| Compound | Space group | Method | Remark | Result |
|---|---|---|---|---|
| P21/c Pb2O3(10-2) on P3221 SiO2(10-10) | - | r²SCAN+rVV10 | - | shortest interatomic distance across the interface 1.63 angstrom |
| Pbam Y4C5(110) on Fd-3m Si(111) | - | r²SCAN+rVV10 | - | shortest interatomic distance across the interface 1.93 angstrom; interface dipole -1.29 eV |
| SnTe(100) (Fm-3m)/NaI(100) (Fm-3m) heterostructure | - | r²SCAN+rVV10 with HSE06 band edges | - | valence band offset Ev(SnTe) − Ev(NaI) 2.40 eV; conduction band offset Ec(SnTe) − Ec(NaI) -1.81 eV |
| a-Sr2Y2O5/4H-SiC heterojunction | - | r²SCAN with hybrid band edges | a learned potential made the glass | valence-band offset ΔEv (barrier for holes) 2.11 eV |
| HgZnTe (56.25% Hg)/MgSSe (81.25% Se) interface on GaSb(001) | - | HSE06 with spin–orbit coupling | - | conduction band offset Ec(MgS0.1875Se0.8125) − Ec(Hg0.5625Zn0.4375Te) 0.917 eV; valence band offset Ev(Hg0.5625Zn0.4375Te) − Ev(MgS0.1875Se0.8125) 1.92 eV; calculated band gap of Hg0.5625Zn0.4375Te 0.539 eV; calculated band gap of MgS0.1875Se0.8125 3.38 eV |
| hexagonal Zr13Be4B22 | P-6, no. 174 | r2SCAN | - | volume per atom 10.7 Å³/atom |
| P63/mmc Hf(0001) on Pm-3m BaSnO3(110), fit 2 | - | r²SCAN+rVV10 | - | shortest interatomic distance across the interface 2.03 angstrom; interface dipole 0.411 eV |
| La2O2Br | I4/mmm | r²SCAN+rVV10 | the magnetic order is undecided | net magnetic moment μ 0.20 μB per atom |